When the neutral Ni interstitial in trigonal BaSi2 [P-3m1, No. 164] (54-atom cell) is calculated with DFT-PBEsol, the DOS near EF (about ±0.4 eV) is 0.361 states/eV per atom.
We ran EV93 on the (10-10) surface plane of magnesium cadmium zinc sulfide (MgCd3Zn2S6) [P31m, No. 157] (17.9 Å film) and found that its E_vac − E_VBM is 5.81 eV.
When IrPTe(001) surface [Pbca, No. 61] (18.3 Å film) is calculated with DFT (r2SCAN), the surface energy per unit area is 0.74 J/m2.
We ran DFT-PBEsol on Cl substituting for Se in CaLa2Se4 [I-42d] (1 in 16) and found that its ΔE_sub is 0.17 eV.
We ran HISS on Bi2I5Br [P1, No. 1] (remark: doubtful: it includes the strain energy of another functional's geometry) and found that its mixing enthalpy with respect to R-3 BiBr3 and R-3 BiI3 is 1.710 meV per atom.
When copper silver titanium telluride (CuAg3TiTe4) [I222, No. 23] is calculated with hybrid DFT (HSE06), the median optical transition energy is 4.195 eV and the mixing enthalpy with respect to I-42m Cu4TiTe4 and I-42m Ag4TiTe4 is -11.20 meV per atom.
When intermetallic AuInSn(110) surface [F-43m, No. 216] (11.7 Å film) is calculated with PET-OMat-S (machine-learned potential), the surface energy per unit area is 0.42 J/m2.
When intermetallic Fe2Pd3Ni(100) surface [C2/m, No. 12] (11.8 Å film) is calculated with DFT (r2SCAN), the DOS near EF (about ±0.2 eV) is 0.628 states/eV per atom, the spin polarisation near the Fermi level is -66.14 % and the maximum atom-resolved spin moment is 3.527 μ_B.
When Pt4LiCu11 [Pmmm] (middle pair) is calculated with DFT (r2SCAN), the minimum distance between the two lithium atoms is 3.681 Å.
We ran DFT-PBEsol on Re replacing Sr in strontium tin oxide (Sr2SnO4) [P4_2/ncm, No. 138] (1 in 8) (remark: doubtful: the moment doesn't fit the electron count, so bands are partly filled on this k-mesh) and found that its net magnetic moment of the simulation cell (spin only) is 1.125 μ_B and its maximum atom-resolved spin moment is 0.832 μ_B.
We ran DFT-PBEsol on cubic Ti2C and found that its DOS near EF (about ±0.4 eV) is 0.520 states/eV per atom.
When Ca4Sr4Si3Ge [I4mm, No. 107] is calculated with hybrid DFT (HSE06), the theoretical bandgap is 0.87 eV.